Computed values

free-standing monolayer 1T-ZrS2 by dielectric-dependent range-separated hybrid r2SCAN → calculated band gap 2.86 eV
OH-terminated m-HfO2(-111) (terminal OH: 2.3 nm⁻², bridging OH: 2.3 nm⁻²), surface O atom (bonded to 3 Hf, and to Zr of the adsorbate; 1.4 Å below the adsorbate-free surface's top heavy atom) beside intact adsorbed ZrCl4, 0.76 nm⁻² coverage by HSE06 ΔSCF on r2SCAN+rVV10 geometries (remark: its lab check passed, but had no case like this; at best metastable, as a reacted form is lower; a bond of the surface opens) → core-level O 1s binding energy (from the vacuum level of the adsorbate-free surface, calibrated to one measured line) 535.48 eV, core-level O 1s binding-energy shift (relative to the substrate's own line) 0.29 eV
NbB2 in P6/mmm, Co diffusion by exchange with a vacancy, substitutional on the Nb site, paired with V_Nb by HSE06 on r2SCAN geometries (remark: not checked against measurements; an upper bound; a lower path may be missing; a hybrid on so coarse a k-mesh is unreliable in a metal; activation energies built on it missed their lab check) → migration barrier (within the (001) plane) 4.86 eV
Pt monovacancy in a freestanding 1T-phase PtS2 monolayer by r2SCAN+rVV10+SOC (remark: an unsure charge correction; such values missed their lab check) → transition level above valence band (-1/-2) 2.55 eV, transition level below conduction band (-1/-2) -0.54 eV, transition level relative to the vacuum level (-1/-2) -4.05 eV
Ti(OMe)4 adsorbed on hydroxylated α-Al2O3(0001), with 15.3 bridging OH per nm², coverage 0.73 × 10¹⁴ cm⁻², molecular state by r2SCAN+rVV10 (remark: not checked against measurements; counts from the monomer, though the vapour can be largely dimers) → adsorption energy (negative if bound) -1.41 eV
gaseous BF3(SMe2), name: (dimethyl sulfide)trifluoroboron by binary-encounter-Bethe (BEB) theory on Hartree-Fock orbitals with an ωB97M-V threshold (remark: not checked against measurements) → electron-impact ionization rate coefficient (Maxwellian electrons, kT = 2 eV) 1.2e-16 m³/s, electron-impact ionization rate coefficient (Maxwellian electrons, kT = 3 eV) 1.2e-15 m³/s, electron-impact ionization rate coefficient (Maxwellian electrons, kT = 5 eV) 9.5e-15 m³/s, electron-impact ionization rate coefficient (Maxwellian electrons, kT = 10 eV) 6.3e-14 m³/s
beta-SiC, vanadium replacing C, q = +3, V relaxed off-site to a vacancy–interstitial-like geometry, no electron–phonon scattering, defect density 1e20 cm⁻³ by HSE06 (partly with r2SCAN force constants) + T-matrix and Boltzmann transport (remark: the same calculation in r2SCAN missed its lab check on dopants that give free carriers; the defect's scattering is probably a little low; may not be converged in the phonon mesh) → lattice thermal conductivity at 200 K 245 W/(m K), lattice thermal conductivity at 400 K 143 W/(m K), lattice thermal conductivity at 600 K 106 W/(m K)
gaseous HO2, name: hydroperoxyl radical by CCSD(T)//ωB97X-D3(BJ) (remark: not checked against measurements) → vertical ionization energy 11.50 eV, vertical electron affinity 0.45 eV, anion vertical detachment energy 1.33 eV
titanium at a Σ = 17 (410)[001] symmetrical tilt boundary in an fcc copper bicrystal, one segregated atom for every 0.79 nm² of boundary by r²SCAN (remark: only its sign was checked against measurements) → Rice-Wang change in the work of separation per solute atom (negative if embrittling) (solute at its most stable site on either fracture surface) 0.54 eV, change in the work of separation per area (solute at its most stable site on either fracture surface) 0.11 J/m²
O_i defect in amorphous In-Ga oxide, cation ratio In:Ga = 3:1, at a site where it rests at charge 0 as a peroxide ion, with O bonded to Ga at 2.03 Å, Ga at 2.03 Å, In at 2.22 Å, and O bonded to In at 2.25 Å, In at 2.29 Å by HSE06 (remark: a learned potential made the glass; not checked against measurements, and a related check on crystals missed; a single hole may be bound too weakly; one site in one model) → effective correlation energy U -1.22 eV
gaseous SiMeBr, name: bromo(methyl)silicon by ωB97M-V without VV10//ωB97X-D3(BJ) → dipole moment 1.88 D
CH3C(ads) on CoAl(110) with Al/Co termination by rev-vdW-DF2 → net Bader charge on the adsorbate -0.72 e, work function change on adsorption (one adsorbate per 0.91 nm²) -0.42 eV, highest harmonic wavenumber of the adsorbate 2984 cm-1